DFT results

Crystal; Symmetry; Method; ε′(633 nm); Imaginary part of the relative permittivity at 633 nm
Ca2RhIn; Cm; r²SCAN+rVV10; -1.2; 15
Ba2Au6ZnBi; C2/m; r²SCAN; -7.0; 15
VFeNiGa; F-43m; r²SCAN; 7.0; 29
Zr6GaSn2; P-62m; r²SCAN; -4.6; 18
CaMg3Sn2; C2/m; r²SCAN; 11; 28
Ca4AuInPb2; R-3m; r²SCAN; -13; 10
Y2SbSe; Pmmn; r²SCAN+rVV10; 5.5; 4.1
Ti2NbRh2Al5; P4/mbm; r²SCAN; 1.5; 25
Sr2GaSnP; P21/m; r²SCAN+rVV10; 7.3; 10
MoIrGa; I4mm; r²SCAN; 8.9; 35
Ti3TaN2; Cmcm; r²SCAN; 3.1; 22
Ti4C2Se; Cmcm; r²SCAN; 0.70; 17
NaV2Cl6; C2/m; r²SCAN+U; 3.6; 0.00
La2Pt3GaAl4; P-4m2; r²SCAN; -8.5; 15
La2Ni3InSi4; P-4m2; r²SCAN; 4.4; 17
Ba2Pt6SiB; R-3m; r²SCAN; 3.5; 15
TaFe2Pt; I-4m2; r²SCAN; 7.3; 26
YNi6Si4; P-6m2; r²SCAN; 2.2; 18
BiAs; R3m; r²SCAN+rVV10; 3.8; 52
La3Ir2; R-3; r²SCAN; 5.5; 22
Ba2SrZn6; P6/mmm; r²SCAN; -10; 8.2
Ta3Mo5; P2/m; r²SCAN; -1.7; 26
RuRh5Pd2; I4/mmm; r²SCAN; -33; 31
Sc3Pd4Al4; Immm; r²SCAN; -8.3; 21
YSbTe; P4/nmm; r²SCAN+rVV10; 3.9; 6.4
LuAgSn; P63mc; r²SCAN; 17; 35
TiCoCuZn; F-43m; r²SCAN; 4.4; 20
In3Ga8Sn; R3m; r²SCAN; -52; 17
hexagonal Laves phase VBe2; -; r²SCAN; -2.4; 26
Ca3AgAu3; Imm2; r²SCAN; -9.4; 13
MnRuIr2; I4/mmm; r²SCAN; -3.5; 47
LaCu6Ga4; P-6m2; r²SCAN; -11; 15